DFT results

LAK + Boltzmann transport with a constant mean free path gives β-CdAu (r2SCAN structure) (remark: the same calculation in r2SCAN missed its lab check; the lattice has imaginary phonons at 295 K in one or more functionals; the mean Hall coefficient's sign depends on the scattering that is assumed) an ordinary Hall coefficient R0 in the weak-field limit at 295 K (negative for electron-like carriers) of 0.397 ×10⁻¹⁰ m³/C.
PBEsol + Boltzmann transport with a constant relaxation time gives Bi3Rh (Pnma) (r2SCAN structure, axes b < a < c) (remark: the same calculation in r2SCAN missed its lab check on Hall coefficients for a constant mean free path; without dispersion, so weakly bound layers or chains may lie too far apart; the mean Hall coefficient's sign depends on the scattering that is assumed; so anisotropic that a polycrystal's value can lie far from the mean) an ordinary RH at 295 K (H ∥ a, low-field limit, negative if electron-like) of -1.91 ×10⁻¹⁰ m³/C, an ordinary Hall coefficient R0 at 295 K in a weak field parallel to b (negative for electron-like carriers) of 0.775 ×10⁻¹⁰ m³/C, an ordinary Hall coefficient R0 in the low-field limit (T = 295 K, H ∥ c, negative for electrons) of 1.96 ×10⁻¹⁰ m³/C and a directional mean of the ordinary Hall coefficient for ωcτ ≪ 1 at 295 K (RH < 0 for electrons) of 0.275 ×10⁻¹⁰ m³/C.